Computed values

Formula & Symmetry & Case & Method & Remark & Result \\
\hline
InSiTe3 & C2/m & sheet, 1 layer & HSE06+D3 & - & theoretical minimum direct energy gap 1.537 eV \\
Cd$_{2}$SiF$_{8}$ & No. 12 & - & mBJ & - & theoretical energy gap 7.48 eV \\
alpha-cristobalite GeO2 & P41212 & Li substituting for Ge, 1 in 8 & PBEsol+D3 & - & total magnetization of the cell 1 Bohr magnetons; largest on-site spin moment 0.251 Bohr magnetons \\
Cd$_{4}$HgS$_{4}$Se & No. 1 & As-for-S substitution (site 4 of 4), 1-in-12 replacement & DFT (r2SCAN) & - & theoretical largest energy gap near the Fermi level 0.745 eV; theoretical E$_{LUMO}$ − E$_{HOMO}$ 0.000 eV \\
ScRh$_{2}$CoB & No. 123 & Ni-for-Rh substitution, 1-in-12 replacement & PBEsol+DMFT & - & maximum PM-phase persistent d-shell moment 0.661 Bohr magnetons; maximum equal-time d-shell moment 1.486 Bohr magnetons \\
Ti$_{3}$CrAl$_{2}$C$_{2}$ & No. 156 & Zr-for-Ti substitution (site 3 of 3), 1-in-12 replacement & hybrid DFT (HSE06) & - & substitution energy E$_{sub}$ 0.57 eV \\
Nb$_{4}$InTe$_{4}$Se$_{4}$(001) surface & No. 216 & 5.5-Å-thick slab & DFT-PBEsol & - & WF 4.73 eV \\
CdHgSiSe$_{4}$ & No. 82 & - & DD-RSH-CAM & - & theoretical energy gap 2.24 eV \\
Ti2Ni & I4/mmm & (101) surface, 14.2 Å film & MACE-MPA-0 (machine-learned potential) & - & surface energy γ 2.23 J m-2 \\
ScTi3Co16Au4 & P-43m & - & SevenNet-0 (machine-learned potential) & - & formation energy from the elements -0.15 eV per atom \\
ordered Ta$_{0.6}$Nb$_{0.4}$N & No. 187 & - & vdW-DF & - & electronic density of states near the Fermi level (within about 0.4 eV) 0.117 states/eV per atom \\
ScRuPtSn & No. 119 & neutral Sc-on-Sn antisite, supercell size: 32 atoms, reference: pure elements & hybrid DFT (HSE06) & doubtful: it includes the strain energy of another functional's geometry & formation energy E$_{f}$ -0.70 eV \\